First-principles data

Calculations on Cd3MgZnSeTe4 [C222] with r²SCAN yield an orientationally averaged effective hole mass (harmonic average) of 0.271 m_e. With GGA-PBE, we obtain for W3MoO12 [Pmm2] (+2.4% uniaxial strain along [010], other dimensions held) (remark: doubtful) an orientationally averaged effective hole mass (harmonic average) of 1.727 m_e and a strain-induced change in total energy of 7.614 meV atom⁻¹. Calculations on Hf2ZrO6 [P-3m1, trigonal] with GGA-PBE yield an orientationally averaged effective hole mass (harmonic average) of 0.723 m_e. With GGA-PBE, we obtain for GeSi9 [I-4] an orientationally averaged effective hole mass (harmonic average) of 0.208 m_e. With GGA-PBEsol, we obtain for YSc4In2N7 [R3m, rhombohedral] ((11-20)-plane biaxial strain: -1%) an orientationally averaged effective hole mass (harmonic average) of 0.399 m_e, a strain-induced change in total energy of 3.369 meV atom⁻¹ and an average in-plane stress (σxx + σyy)/2 (tensile > 0) of -4.337 GPa. With r²SCAN, we obtain for BaAl2SnO6 [I-42m, tetragonal] an orientationally averaged effective hole mass (harmonic average) of 1.149 m_e. Calculations on ordered ZrS1.6Se0.4 [P-3m1, trigonal] (in the unit cell of Sn5S8Se2) with GGA-PBEsol yield an orientationally averaged effective hole mass (harmonic average) of 0.302 m_e. Calculations on Sn2ZrTiO6 [Amm2] with GGA-PBE (remark: doubtful) yield an orientationally averaged effective hole mass (harmonic average) of 0.571 m_e. With GGA-PBEsol, we obtain for MnTi2SnO6 [R3, rhombohedral] ((0001)-plane biaxial strain: +0.5%) an orientationally averaged effective hole mass (harmonic average) of 2.411 m_e, a highest spin magnetic moment among all atomic sites of 4.331 Bohr magnetons, a strain-induced change in total energy of 0.451 meV atom⁻¹ and an average in-plane stress (σxx + σyy)/2 (tensile > 0) of 1.457 GPa. Calculations on CsSnBrCl2 perovskite [P4/mmm, tetragonal] with GGA-PBEsol (remark: doubtful: the gap is so narrow that the bands may be inverted) yield an orientationally averaged effective hole mass (harmonic average) of 0.041 m_e. Calculations on ordered In0.25Ga0.25Al0.5N [P3m1, trigonal] ((11-20) plane strained biaxially by +2%, remaining dimensions unchanged) with GGA-PBEsol yield an orientationally averaged effective hole mass (harmonic average) of 0.675 m_e, a strain-induced change in total energy of 11.77 meV atom⁻¹ and an average in-plane stress (σxx + σyy)/2 (tensile > 0) of 7.972 GPa. With AM05, we obtain for LuPb2NbO6 [P4/mmm, tetragonal] (remark: doubtful) an orientationally averaged effective hole mass (harmonic average) of 0.785 m_e. With GGA-PBE, we obtain for CsCuO2 [Cmcm, orthorhombic] ((001) plane strained biaxially by +1.5%, remaining dimensions unchanged) (remark: doubtful) an orientationally averaged effective hole mass (harmonic average) of 3.880 m_e. With r2SCAN+D3(BJ), we obtain for S [P3221, trigonal] ((0001) plane strained biaxially by +1.5%, remaining dimensions unchanged) an orientationally averaged effective hole mass (harmonic average) of 1.508 m_e, a strain-induced change in total energy of 0.533 meV atom⁻¹ and an average in-plane stress (σxx + σyy)/2 (tensile > 0) of 0.352 GPa. With r²SCAN, we obtain for ordered Mg0.5Cd0.5SnO3 [R3, rhombohedral] an orientationally averaged effective hole mass (harmonic average) of 2.188 m_e. With PBE+D3(BJ), we obtain for MgZnCl4 [P2/m] (remark: doubtful) an orientationally averaged effective hole mass (harmonic average) of 2.872 m_e. With GGA-PBE, we obtain for LiLu4AlSe8 [F-43m, cubic] ((110)-plane biaxial strain: -1.2%) an orientationally averaged effective hole mass (harmonic average) of 0.373 m_e. With GGA-PBE, we obtain for Cs2TeSe2 [Cmc21] (+1.6% uniaxial strain along [010], other dimensions held) an orientationally averaged effective hole mass (harmonic average) of 1.623 m_e, a strain-induced change in total energy of 0.476 meV atom⁻¹ and a σ (uniaxial, tension positive) of 0.350 GPa. With LDA, we obtain for BAlN2 [P-4m2, tetragonal] ((001)-plane biaxial strain: -1%) (remark: doubtful) an orientationally averaged effective hole mass (harmonic average) of 0.751 m_e. Calculations on Al4PSb3 [Pmm2] (+2% biaxial strain in the (001) plane) with GGA-PBEsol (remark: doubtful) yield an orientationally averaged effective hole mass (harmonic average) of 0.201 m_e. With GFN1-xTB (tight binding), we obtain for GeSi3 [Cm] an orientationally averaged effective hole mass (harmonic average) of 0.257 m_e. Calculations on Ag3AsSe3 [R3c] (+2.25% biaxial strain in the (0001) plane, other dimensions held) with mBJ yield an orientationally averaged effective hole mass (harmonic average) of 0.437 m_e. Calculations on a sheet of ordered GaTe0.25Se0.25S0.5 (biaxially strained in plane by +2%) with LDA yield an orientationally averaged effective hole mass (harmonic average) of 0.205 m_e, a strain-induced change in total energy of 7.028 meV atom⁻¹ and an average in-plane stress σ2D (+ tensile, − compressive) of 1.807 N/m. Calculations on LaYAl2O6 [R32, rhombohedral] with GGA-PBE (remark: doubtful) yield an orientationally averaged effective hole mass (harmonic average) of 0.989 m_e.